DFT results

[PBEsol] SnKCsN₂ in P4̄m2: ρ = 4.157 g/cm3, mean NN distance = 2.578 Å, lattice parameter a = 4.321 Å, cell length c = 6.819 Å, average K-site bond length (4 nearest neighbors) = 2.437 Å
[PBEsol] Zr2TiC in P63/mmc: ρ = 5.957 g/cm3, mean NN distance = 2.476 Å, lattice parameter a = 3.219 Å, cell length c = 15.06 Å, average Ti-site bond length (12 nearest neighbors) = 3.146 Å
[PBEsol] Pb₂NaCsBr₆ in P4/mmm: ρ = 4.333 g/cm3, mean NN distance = 3.157 Å, lattice parameter a = 5.857 Å, cell length c = 11.72 Å, average Br-site bond length (2 nearest neighbors) = 2.932 Å
[PBEsol] AlGa₂InS₆ in R3: ρ = 4.215 g/cm3, mean NN distance = 2.399 Å, lattice parameter a = 6.210 Å, cell length c = 16.76 Å, average first-shell bond length around the S site = 2.459 Å